DFT results

| Crystal | System | Method | Remark | Potential step under an external out-of-plane electric field of 2 V/nm [mV] |
|---|---|---|---|---|
| untwisted double-layer WS2 with staggered AbA BcB stacking order | registry given bottom first, anions in caps, applied E_z = D/ε0 with z pointing up, frozen ions, vacuum potential offset is upper side minus lower side, applied ramp subtracted | LDA | not checked against measurements | 1984.7 |
| a 3-layer stack of H-MoTe2 in AbA BcB CaC stacking | sites lettered from the bottom, anions in capitals, in an applied vertical field D/ε0, positive upward, atoms held fixed, steps are vacuum above minus below, without the applied field's own drop | LDA | not checked against measurements | 3658.8 |
| a 3-layer stack of BN in Ab Bc Ca stacking | sites lettered from the bottom, anions in capitals, in an applied vertical field D/ε0, positive upward, atoms held fixed, steps are vacuum above minus below, without the applied field's own drop | r2SCAN+rVV10 | not checked against measurements | 1472.8 |
| a 3-layer stack of InSe in AbbA BccB AbbA stacking | sites lettered from the bottom, anions in capitals, in an applied vertical field D/ε0, positive upward, atoms held fixed, steps are vacuum above minus below, without the applied field's own drop | r2SCAN+rVV10 | not checked against measurements | 4324.5 |